Computed values

Task: estimate the DFT-LDA result for a neutral Ba vacancy in Ba2CaOsO6 (space group Fm-3m) (30-atom cell).
Answer: average displacement of first-nearest-neighbor atoms away from the defect site 0.072 angstrom and maximum change in position of a host atom 0.114 angstrom

Task: estimate the DFT (PBEsol) result for a neutral missing oxygen atom (V(O)) (next to 2 Hf and 1 Sn) in HfSnO4 (space group Cmmm, no. 65) (24-atom cell).
Answer: average displacement of first-nearest-neighbor atoms away from the defect site -0.118 angstrom and maximum change in position of a host atom 0.657 angstrom

Task: estimate the r2SCAN meta-GGA result for a neutral missing molybdenum atom (V(Mo)) in A15 OsMo3 (32-atom cell).
Answer: average displacement of first-nearest-neighbor atoms away from the defect site -0.052 angstrom and maximum change in position of a host atom 0.145 angstrom

Q: What does DFT (PBEsol) give for a neutral missing oxygen atom (V(O)) (site 6 of 6) in NdK3P2O8 (space group P21/m, no. 11) (28-atom cell)?
A: The average displacement of first-nearest-neighbor atoms away from the defect site is -0.135 angstrom and the maximum change in position of a host atom is 0.194 angstrom.

Task: estimate the DFT (PBEsol) result for a neutral missing barium atom (V(Ba)) (6-fold site) in MoTiBa3O8 (space group R3m, no. 160) (26-atom cell).
Answer: average displacement of first-nearest-neighbor atoms away from the defect site 0.127 angstrom and maximum change in position of a host atom 0.153 angstrom

Q: What does DFT (PBEsol) give for a neutral missing manganese atom (V(Mn)) (12-fold site) in eta-carbide Mn3W3C (28-atom cell)?
A: The average displacement of first-nearest-neighbor atoms away from the defect site is -0.023 angstrom and the maximum change in position of a host atom is 0.088 angstrom.

Task: estimate the DFT (PBE) result for a neutral Mo vacancy (site 1 of 2) in delta-MoN (space group P63mc) (32-atom cell).
Answer: average displacement of first-nearest-neighbor atoms away from the defect site 0.001 angstrom and maximum change in position of a host atom 0.133 angstrom

Q: What does DFT-LDA give for a neutral missing antimony atom (V(Sb)) (site 4 of 6) in Al5GaSb6 (space group P3m1, no. 156) (48-atom cell)?
A: The average displacement of first-nearest-neighbor atoms away from the defect site is -0.507 angstrom and the maximum change in position of a host atom is 1.088 angstrom.

Q: What does PBE+D3(BJ) give for a neutral Nb vacancy (site 3 of 3) in NbSSe (space group P-6m2) (36-atom cell)?
A: The average displacement of first-nearest-neighbor atoms away from the defect site is -0.082 angstrom and the maximum change in position of a host atom is 0.083 angstrom.

Q: What does r2SCAN meta-GGA give for a neutral Ag vacancy (site 4 of 4) in AgAl (space group Pm) (32-atom cell)?
A: The average displacement of first-nearest-neighbor atoms away from the defect site is -0.049 angstrom and the maximum change in position of a host atom is 0.116 angstrom.

Task: estimate the DFT (PBE) result for a neutral missing carbon atom (V(C)) (site 1 of 5) in tantalum(IV) carbide (space group P3m1, no. 156) (30-atom cell).
Answer: average displacement of first-nearest-neighbor atoms away from the defect site -0.117 angstrom and maximum change in position of a host atom 0.169 angstrom

Task: estimate the PBE+D3(BJ) result for a neutral Se-on-S antisite in In2SeS (space group R3m) (28-atom cell).
Answer: average displacement of first-nearest-neighbor atoms away from the defect site 0.040 angstrom and maximum change in position of a host atom 0.044 angstrom